At the PBE0@PBE level, the (001) face of clausthalite (lead selenide) (18.6 Å film) shows an electron affinity of 3.3 eV. In the lab, PbSe (Fm-3m) shows an electron affinity of 4.2 eV.
At the PBEsol level, InBP₂(112̄0) (No. 160) (7.4 Å film) shows an electron affinity of 4.5 eV.
According to HSE06@PBE, the (010) surface of CdP2 (Pna21) (8.2 Å film) has an electron affinity of 4.0 eV.
At the PBE level, orthorhombic zinc germanium nitride(100) (8.2 Å film) shows an electron affinity of 4.3 eV.
According to vdW-DF, a thin (100)-oriented layer of Ga₂Al₃As₅ (about 8 Å thick ({110} on the underlying cubic axes)) has an electron affinity of 3.9 eV.
At the PBE0@PBE level, zinc-blende gallium nitride(110) (No. 216) (9.5 Å film) shows an electron affinity of 3.6 eV. Experiment gives GaN (P63mc) an electron affinity of 4.11 eV.
According to HSE06, 2H-gallium antimonide(112̄0) (8.6 Å film) has an electron affinity of 3.6 eV. When GaSb (F-43m) is measured, the electron affinity is 4.06 eV (approximate value).
At the PBE level, a 2D sheet of BiSbSe₂Te shows an electron affinity of 4.7 eV.